DFT results

crystal & space group & case & method & remark & substitution energy [eV] \\
\hline
Nb5B2P & Fmmm & Bi on the P site (Bi(P)), substituted fraction x = 1/4 & r²SCAN+D3(BJ)-ATM+SOC & doubtful: it includes the strain energy of another functional's geometry & 4.54 \\
V2PdAuS4 & P-3m1 & In on the vanadium site (In(V)), substituted fraction x = 1/8 & r²SCAN+rVV10 & - & 4.14 \\